With r2SCAN, we obtain for a film of a-Ta2O5 on 3C-SiC (remark: a learned potential made the glass; this method failed its lab check) an insulator density of 6.855 g/cm³ and an insulator's optical permittivity of 3.909.
Calculations on a film of InGaP2 (100) [zincblende (110)] on RbH (100) with r2SCAN+rVV10 yield a work of separation of 0.65 J/m², a shortest distance across of 1.85 Å and an interface dipole of 2.88 eV.
Calculations on the Hf (0001)–TiN (110) interface with r2SCAN+rVV10 yield a spacing of 1.85 Å.
Calculations on a film of Ru3Zr on a-HfSiO4 with r2SCAN with HSE06 band edges (remark: a learned potential made the glass; doubtful) yield a hole barrier of 4.486 eV.
With r2SCAN, we obtain for Mg in place of Ge or Si at the interface of Si0.5Ge0.5 on Ge(001) (0.78×10¹⁴ per cm²) (remark: the alloy is an ordered stand-in) a segregation energy (from the interior of Ge) of 0.06 eV and a segregation energy (from the interior of Si0.5Ge0.5) of -0.40 eV.
Calculations on NbNi3 on a Ga2AsSb (001) substrate with r2SCAN with HSE06 band edges (remark: this method failed its lab check) yield an electron barrier of 0.12 eV and a hole barrier of 0.29 eV.
Calculations on the SrxPb1−xZrO3 (x = 0.5)/SrSnO3 interface, coherently strained to (001)-oriented SrSnO3 with a dielectric-dependent hybrid + SOC yield a hole barrier from the first layer into the second of 1.504 eV, a theoretical first layer's gap of 4.153 eV and a theoretical second layer's gap of 4.281 eV.
Calculations on a film of crystalline Au3Ti on a-Al2O3 with r2SCAN with HSE06 band edges (remark: a learned potential made the glass; doubtful) yield a hole barrier of 3.973 eV.
Calculations on the Pd (111)–YTaO4 (−111) interface with r2SCAN+rVV10 with HSE06 band edges yield an electron barrier of 2.55 eV.
With r2SCAN+rVV10, we obtain for a film of RbH (100) on cubic ZnS (100) a work of separation of 0.71 J/m², a shortest distance across of 1.61 Å and an interface dipole of -1.58 eV.
With a dielectric-dependent hybrid + SOC, we obtain for PbHfO3/BaHf0.75Ge0.25O3 on PbHfO3(001) a hole barrier from the first layer into the second of 1.088 eV, a theoretical first layer's gap of 3.484 eV and a theoretical second layer's gap of 5.854 eV.
With r2SCAN, we obtain for TiB2 on SiGe(110) an interface energy of 2.06 J/m².
With HSE06 + SOC, we obtain for the Hg0.3125Cd0.3125Mg0.375Se/GaSb interface, coherently strained to (110)-oriented GaSb (remark: this method failed a lab check: barrier for electrons) an electron barrier from the first layer into the second of 0.545 eV.
With r2SCAN+rVV10 with HSE06 band edges, we obtain for a film of InGa3N4 (010) [wurtzite (11-20)] on BaTe (100) a valence offset (film less substrate) of -1.01 eV and a conduction offset (film less substrate) of -0.87 eV.
Calculations on a film of ZnSnAs2 (100) on SnF3 (100) with r2SCAN+rVV10 yield a work of separation of 0.39 J/m², a shortest distance across of 2.00 Å and an interface dipole of -0.62 eV.
With r2SCAN, we obtain for Be-for-Ga substitution at the Pt/GaN interface, Pt(001) on GaN(0001) (1.42×10¹⁴ atoms/cm²) (remark: a lone dopant may differ; an idealized interface; this method failed its lab check on Si and Ge) an energy relative to the main interface site (in place of Ga, in the interior of GaN) of 0.59 eV, an energy relative to the main interface site (in place of Ga, in the fifth atomic layer of GaN) of 0.31 eV, an energy relative to the main interface site (in place of Ga, in the third atomic layer of GaN) of 0.13 eV and an energy relative to the main interface site (in place of Ga, in the first atomic layer of GaN) of 0.00 eV.
With HSE06 with r2SCAN's spin-orbit shift, we obtain for a GaGeTe/MoSi2N4 van der Waals heterostructure a theoretical lower sheet's gap of 2.396 eV and a theoretical upper sheet's gap of 1.585 eV.
Calculations on a film of BeO (10-10) on RuO2 (101) with r2SCAN+rVV10 (remark: this method missed its lab check) yield a static permittivity of the film's bulk crystal along the normal of 6.71 and an electronic permittivity of the film's bulk crystal along the normal of 2.95.
Calculations on V2Ga5 on InAlAs2(001) with r2SCAN with HSE06 band edges (remark: this method failed its lab check) yield an electron barrier of 0.56 eV and a hole barrier of 0.80 eV.
Calculations on a film of InP (111)B on AlSb (111)A, fit 4 with r2SCAN+rVV10 with dielectric-dependent hybrid r2SCAN band edges (remark: not checked against measurements) yield a valence offset (film less substrate) of -0.65 eV and a conduction offset (film less substrate) of -0.79 eV.
Calculations on a film of Co2FeAl (110) on tetragonal BaTiO3 (110) with r2SCAN+rVV10 yield a shortest distance across of 1.89 Å and an interface dipole of 1.13 eV.
Calculations on Pm-3m AuZn(110) on P-3m1 HfS2(0001) with r2SCAN+rVV10 yield a shortest distance across of 2.46 Å and an interface dipole of -0.30 eV.
With r2SCAN+rVV10 with HSE06 band edges, we obtain for a film of Cu2ZnGeTe4 (100) on AgAlSe2 (101) a valence offset (film less substrate) of 1.15 eV and a conduction offset (film less substrate) of -0.78 eV.
Calculations on a film of SrHg (100) on hexagonal ZnS (10-10) [4H polytype] with r2SCAN+rVV10 yield a shortest distance across of 2.88 Å and an interface dipole of -1.64 eV.